Calculated properties

Compound	Case	Theory	Mean Bader charge of Gd [e]	Mean Bader charge of Hf [e]	Mean Bader charge of O [e]
polar orthorhombic (Pca21) HfO2 with Gd on 6.25% of the cation sites and compensating vacancies on 1.56% of the O sites	clamped to the polar phase's (111) plane at 0% biaxial strain, in its own lowest orientation, one quasi-random Hf30Gd2O63 cell	r2SCAN+rVV10	2.20	2.73	-1.37
Pca2₁ HfO2 with 12.5% Gd on cation sites, compensated by vacancies on 3.12% of O sites	in-plane cell vectors of the polar phase's (001) plane scaled by -2% biaxial strain, own orientation of lowest energy, one special quasi-random Hf28Gd4O62 cell	r2SCAN+rVV10	2.20	2.72	-1.37